Calculated properties

rhombohedral Sb2Te3 [R-3m], Ag on Sb's site by r²SCAN+rVV10 → distance from the Ag atom to its nearest neighbour, Te (charge -2) 2.83 Å, displacement of the Ag atom from the lattice site (charge -2) 0.31 Å
BiSbTe3 [P2/m], Ag on Sb's site, an ordered alloy by r²SCAN+rVV10 → distance from the Ag atom to its nearest neighbour, Te (charge -2) 2.73 Å, displacement of the Ag atom from the lattice site (charge -2) 1.02 Å